Computed values

Task: estimate the PET-MAD-S 1.6 (machine-learned potential) result for Sc2Ti2Ge2N (I4/mmm).
Answer: ΔEf -1.2 eV/atom

Task: estimate the PET-OMat-S (machine-learned potential) result for In2La6CN (Fm-3m).
Answer: ΔEf -0.6 eV/atom

Task: estimate the HSE06 result for the (100) surface of lanthanum palladium nickel antimonide LaPdNiSb2 (P4/nmm) (t_film = 4.6 Å).
Answer: computed energy band gap 0.0 eV

Task: estimate the optB88-vdW result for a neutral B interstitial defect in calcium rhodium arsenide Ca2Rh3As (R-3m) (supercell size: 24 atoms).
Answer: near-Fermi-level density of states (DOS, window half-width ≈ 0.4 eV) 0.502 states/eV per atom

Task: estimate the PBEsol result for a Nb dopant on a Sc site in scandium rhodium germanide Sc4Rh7Ge6 (Im-3m) (1 out of 8).
Answer: near-Fermi-level density of states (DOS, window half-width ≈ 0.4 eV) 0.441 states/eV per atom

Task: estimate the r2SCAN result for an intermetallic AuIn2SnBi(11-20) slab (P3m1) (t_film = 4.5 Å) (remark: doubtful).
Answer: E_vac − EF 4.1 eV

Q: What does r2SCAN give for the (11-20) surface of potassium thallium chloride KTlCl2 (R3m) (t_film = 6.5 Å)?
A: The valence band maximum below the vacuum level is 5.8 eV.

Task: estimate the PBEsol result for a Li dopant on a Be site in rubidium sodium beryllium fluoride Rb3NaBe2F8 (P-3m1) (with 25% lithium).
Answer: computed largest eigenvalue gap in the neighborhood of the Fermi level 6.654 eV and computed energy of the lowest unoccupied state relative to the highest occupied state 0.000 eV

Task: estimate the HSE06 result for an Al2InP2Sb(11-20) slab (P3m1) (t_film = 4.1 Å).
Answer: computed minimum direct energy gap 2.514 eV

Task: estimate the r2SCAN result for a Be dopant on an Al site (site 1 of 3) in indium gallium aluminum arsenide InGa4Al3As8 (Pm) (1 out of 6).
Answer: ΔE_sub 1.2 eV

Task: estimate the r2SCAN result for intermetallic PdAuIn2 (P4/mmm).
Answer: mean atomic volume 19 A^3/atom

Q: What does PBEsol give for a neutral Zn-on-Au antisite in Zr2AuZn (P4/mmm) (32-atom cell)?
A: The near-Fermi-level density of states (DOS, window half-width ≈ 0.4 eV) is 0.940 states/eV per atom.